First-principles data

We ran rev-vdW-DF2 on O3 adsorbed on Ir(111) already carrying 7.8 CO adsorbates per square nanometre (slab area 1.03 × 10⁻¹⁴ cm² per cell) (remark: this method missed its lab check on clean surfaces; the layer rearranges into a higher form than its reference, and a lower one may exist; an adsorbed state may be short-lived; it may split as it lands) and found that its adsorption energy E_ads (negative = bound) is -2.31 eV and its ΔE_ads relative to the clean surface (positive = weaker adsorption) is 0.37 eV.
When the aqueous cleavage of the Si-Ge bond of Si(GeH3)(OH)2-GeH3 (a cluster model of SiGe) by OH⁻ (no further explicit waters, etchant at 1 mol/L, associative path) is calculated with LC-ωPBE-D3(BJ)/SMD//B3LYP-D4 (remark: this method missed its lab check; the change with temperature is unreliable; with so few waters the barrier may be far off; ωB97M-V's barriers for Ge and SiGe are far above those from measured etch rates), the per-bond log10 TST rate (rate in s⁻¹) for 1 M etchant at T = 80 °C is 4.1.
When gaseous InMe2Ph (name: dimethyl(phenyl)indium) is calculated with G0W0@ωB97X-D3(BJ)//ωB97X-D3(BJ), the binding energy of the occupied level numbered 1 from the HOMO, degenerate sets counted once is 9.0 eV.
We ran r2SCAN on iridium diffusion by exchange with a vacancy in Ta2AlC in P63/mmc, No. 194 (on the Al sublattice, in a pair with one Al vacancy) (remark: not checked against measurements; activation energies built on it missed their lab check) and found that its migration energy in the (001) plane is 0.94 eV and its highest saddle-point energy for solute jumps, relative to the most stable solute–vacancy pair is 0.94 eV.
When the tungsten-oxygen pair (W_Hf–O_i) in HfZrO4 in Pc, No. 7 (polar orthorhombic phase, Hf and Zr in alternate (001) planes, charge +1, spin 1/2, about C1 symmetry, nucleus: Zr with 8 O at 2.13 to 2.46 Å, 4.4 Å from the atom with the most spin) is calculated with r2SCAN on HSE06 geometries (remark: hardly checked against measurements for such a metal; this charge is never the stable one; the isotropic part is numerically unsure by about 3 MHz; the isotropic part lacks core polarization; in a test radical the isotropic part was over 25% off the all-electron value), the ⁹¹Zr Fermi contact term A_iso is 1.31 MHz.
When MgAl2O4 in Fd-3m (spinel structure, in tension along [110], other stresses relaxed) is calculated with HSE06 on r2SCAN geometries (remark: past the first instability in r2SCAN; on a coarse k-mesh that may miss the band edges), the band-gap energy at the highest point of the r2SCAN stress–strain curve is 4.87 eV.
When wurtzite Al0.67Sc0.33N co-doped with Zn on 8.33% of cation sites and O on 8.33% of anion sites (zero stress, single Al28Sc16Zn4N44O4 SQS, lowest-energy unconstrained switching path found, 48 f.u. reversed) is calculated with HSE06 on r2SCAN+rVV10 geometries (remark: not checked against measurements), the energy barrier for polarization reversal is 58.0 meV per formula unit.
We ran HSE06 (partly with r2SCAN force constants) + T-matrix and Boltzmann transport on a substitutional tungsten impurity in C in Fd-3m, No. 227 (off-centre W configuration, q = +2, n_def = 1 × 10^20 cm^-3, phonon–electron scattering omitted) (remark: the same calculation in r2SCAN missed its lab check on dopants that give free carriers; from a small supercell, whose images affect the defect strongly) and found that its decrease in the lattice contribution to the thermal conductivity at room temperature is 87 % and its extra thermal resistivity at room temperature is 2.5 m K/kW.